| formula | symmetry | system | functional | remark | result |
|---|---|---|---|---|---|
| Al monomer at an A step (square microfacet) on Ni(111) | - | - | transition-state theory on RPBE | the same calculation in r2SCAN+rVV10 missed its lab check on barriers; only a scale, as the barrier is under 3 kT | per-path rate constant for adatom hopping on the terrace at 25 °C 2.3e+11 s⁻¹; per-path rate constant for adatom hopping on the terrace at 100 °C 3.8e+11 s⁻¹; per-path rate constant for adatom hopping on the terrace at 250 °C 6.8e+11 s⁻¹; per-path rate constant for adatom hopping on the terrace at 400 °C 9.4e+11 s⁻¹ |
| 4-layer GaSe with AbbA BccB CbbC BccB stacking | - | site order: bottom to top, uppercase = anion | rev-vdW-DF2 | not checked against measurements | fixed lattice constant (a = a_monolayer) 3.783 Å; ΔV (top vacuum − bottom vacuum) -24.3 mV; perpendicular 2D polarization P⊥ (positive from bottom to top) -0.215 pC/m |
| CH3CHOH on F/Ru(0001) at an F precoverage of 11.8 atoms/nm² | - | slab area 1.02 × 10⁻¹⁴ cm² per cell | rev-vdW-DF2 | this method missed its lab check on clean surfaces; includes a transfer of charge that depends on the cell, and is probably overstated; it binds differently on the clean surface | change in adsorbate binding energy from the clean surface (positive = weakened, negative = strengthened) -0.66 eV |
| regular Si-Si bond near the Si4O5N2/Si(001) interface with an O atom added | - | 0.1 Å into the a-Si4O5N2 from interface 2 | HISS | one site in one model; a lower state of another sort isn't counted; the defect moves or rebonds away from this site; not checked against measurements | energy of the passivation reaction with respect to free O2 molecules, for a Fermi level at the center of the Si bandgap (negative values exothermic) -3.63 eV; ΔEr of passivation by H2O releasing H2 (ΔEr < 0 exothermic), EF = midgap of Si -0.87 eV |
| an O vacancy with added 2 H near the interface of amorphous HfO2 on amorphous SiO2 | - | 0.8 Å into the amorphous SiO2 from interface 1 | hybrid DFT (HSE06) | one site in one model; a nearby site is lower; a lower state of another sort isn't counted; the passivant doesn't stay bonded at the defect; an unsure charge correction; not checked against measurements | Eb relative to 2 free H atoms (positive if bound), EF at the VBM of a-HfO2 9.93 eV |
| a-InGaZnO (In:Ga:Zn = 1:1:2) | - | O atom (bonded to 1 Ga and 3 Zn at 1.87 to 2.02 Å), defect-free, melt-quenched sample 8 | LAK on r2SCAN geometries | such values missed their lab check; a learned potential made the glass | ¹⁷O quadrupolar coupling constant C_Q -1.69 MHz |
| amorphous In-Ga-Zn oxide (In:Ga:Zn = 3:1:1) | - | O atom (bonded to 1 In and 2 Ga; 3.37 Å from the defect) at interstitial H (charge +1; as a hydroxyl; nearest metals In at 2.5 Å, Ga at 2.6 Å, Zn at 2.6 Å, In at 2.6 Å and In at 2.7 Å) | HSE06 on r2SCAN geometries | such values missed their lab check; a learned potential made the glass | ¹⁷O quadrupolar coupling constant C_Q 5.27 MHz |
| MgO | Fm-3m, cubic | pair made of a fluorine-on-oxygen substitution and a nitrogen-on-oxygen substitution (F_O–N_O), charge +1, spin 1/2, about C2 symmetry, nucleus: Mg with 4 O at 2.02 to 2.10 Å, 1 N at 2.10 Å and 1 F at 2.25 Å, 2.1 Å from the atom with the most spin, mean of 2 alike | r2SCAN on HSE06 geometries | - | spin-up minus spin-down electron count in the atom's Voronoi cell -0.002 electrons |